First-principles data

compound, symmetry, case, functional, remark, result
WSi2, I4/mmm, "yttrium substituting for tungsten (Y_{W}), chemical-potential range limited by precipitation of the pure elements or by vacancies forming spontaneously, without other compounds as competing phases", optB86b-vdW on r2SCAN geometries, not checked against measurements; may not be converged with the cell's size, "Y impurity formation energy in the W-rich limit, referenced to bulk Y 2.34 eV; Y impurity formation energy in the Si-rich limit, referenced to bulk Y 1.42 eV"
AuAl2, Fm-3m, "cadmium substituting for aluminum (Cd_{Al}), chemical-potential range limited by precipitation of the pure elements or by vacancies forming spontaneously, without other compounds as competing phases", RPBE on r2SCAN geometries, not checked against measurements, "Cd impurity formation energy in the Au-rich limit, referenced to bulk Cd 0.07 eV; Cd impurity formation energy in the Al-rich limit, referenced to bulk Cd 0.69 eV"
Ti2AlN, P63/mmc, Ca on Al's site, optB86b-vdW on r2SCAN geometries, not checked against measurements, dissolution energy of Ca with elemental bulk Ca and Al as reference states 2.72 eV
an extra La atom in amorphous SrTiO3, -, "charge +3, Fermi level at mid-gap, mean over cells' lowest sites", r2SCAN+rVV10 on r2SCAN geometries, not checked against measurements; a learned potential made the glass, formation energy in the La-rich limit (bulk La reference) -5.87 eV; E_sol (ref. free La atom) -10.08 eV
V2N, P-31m, "beryllium substituting for vanadium (Be_{V}), chemical-potential range limited by precipitation of the pure elements or by vacancies forming spontaneously, without other compounds as competing phases", DFT (r2SCAN), not checked against measurements, "Be impurity formation energy in the V-rich limit, referenced to bulk Be 1.90 eV; Be impurity formation energy in the N-rich limit, referenced to bulk Be 0.25 eV"
HfB2, P6/mmm, osmium substituting for hafnium (Os_{Hf}), PBEsol on r2SCAN geometries, not checked against measurements; may not be converged with the cell's size, dissolution energy of Os with elemental bulk Os and Hf as reference states 5.32 eV
PtAl2, Fm-3m, Sn on Pt's site, optB86b-vdW on r2SCAN geometries, not checked against measurements, dissolution energy of Sn with elemental bulk Sn and Pt as reference states 2.76 eV
MoN, Pnma, "Ir on N's site, rich limits set by the pure elements or spontaneous vacancies, ignoring other compounds", DFT (r2SCAN), "not checked against measurements; the perfect host can distort, which makes this less sure", "Ir impurity formation energy in the Mo-rich limit, referenced to bulk Ir 5.68 eV; Ir impurity formation energy in the N-rich limit, referenced to bulk Ir 6.71 eV"
Ta3N5 (amorphous), -, "one triplet O2 molecule, lowest-energy site in one cell, centered 2.54 Å from the nearest atom of the pristine glass, shortest contact O–Ta 2.36 Å", rev-vdW-DF2 on r2SCAN+rVV10 geometries, "not checked against measurements; a learned potential made the glass; bonds of the glass change; the search can miss sites where the gas takes an electron or reacts; for the intact gas, which may also react with the glass; the gas is partly an ion, which semilocal DFT favours; some of the gas's spin passes to the glass", incorporation energy relative to the isolated gas species (negative if bound) 0.40 eV
Ni3Si, Pm-3m, sodium in an interstitial position (Na_{i}), DFT (r2SCAN), not checked against measurements; it pushes an atom of Ni off its site, Na defect formation energy (reference: elemental bulk Na) 6.20 eV
Ta4N3, I4/mmm, "interstitial Cu, vacancy-ordered rock-salt structure", optB86b-vdW on r2SCAN geometries, not checked against measurements, Cu defect formation energy (reference: elemental bulk Cu) 3.18 eV
MoSi2, I4/mmm, "In on Mo's site, rich limits set by the pure elements or spontaneous vacancies, ignoring other compounds", DFT (r2SCAN), not checked against measurements; may not be converged with the cell's size, "In impurity formation energy in the Mo-rich limit, referenced to bulk In 5.64 eV; In impurity formation energy in the Si-rich limit, referenced to bulk In 4.23 eV"
"amorphous SiO2 of ordinary density, built by bond switching", -, "one Xe atom, at one cell's lowest site, centred 3.22 Å from the nearest atom of the undisturbed glass, closest contact Xe to O 3.28 Å", r2SCAN+rVV10, not checked against measurements; the glass is a bond-switching model, incorporation energy relative to the isolated gas species (negative if bound) -0.35 eV; ZPE term in the dissolution energy 0.01 eV
RuSi, Pm-3m, "iodine in an interstitial position (I_{i}), most stable configuration, I on the site of a displaced Si atom, 8 Ru and 7 Si neighboring I, host Si left off lattice positions, I from HI with H2 evolution", r2SCAN+rVV10 on rescaled r2SCAN geometries, "not checked against measurements; the small cell strains the interstitial, raising its energy", dissolution energy neglecting zero-point vibrations 12.44 eV; heat of solution with the ZPE correction calculated in r2SCAN 12.47 eV
TiN, Fm-3m, Y on Ti's site, optB86b-vdW on r2SCAN geometries, not checked against measurements, dissolution energy of Y with elemental bulk Y and Ti as reference states 1.52 eV
interstitial Bi in amorphous La2O3, -, "net charge +2, Fermi energy at midgap, cell average over ground-state sites", DD-PBE0 on r2SCAN geometries, not checked against measurements; a learned potential made the glass; an electronic state is unsure; the glass settled further in some cells; this method may prefer other sites, E_sol (ref. free Bi atom) -1.93 eV